DFT results

gas-phase reaction CoBr3 → CoBr2 + Br / a collision-limit estimate on ωB97M(2)//PBE0-D3(BJ) (remark: not checked against measurements) / log₁₀ of the upper-bound high-pressure-limit rate coefficient in s⁻¹ at 200 °C: -0.7 / log₁₀ of the upper-bound high-pressure-limit rate coefficient in s⁻¹ at 300 °C: 2.1 / log₁₀ of the upper-bound high-pressure-limit rate coefficient in s⁻¹ at 400 °C: 4.2
Ta(NMe2)5 adsorbed on bare Mo(110), coverage 0.89 per nm², reacted: split into TaC8H24N4 (on Mo) and C2H6N (on Mo), 1 Ta-N bond opened / vdW-DF2 (remark: the same calculation in r2SCAN+rVV10 missed its lab check; other products may be lower) / reactive adsorption energy E_ads vs. gas-phase adsorbate (more negative = stronger binding): -0.99 eV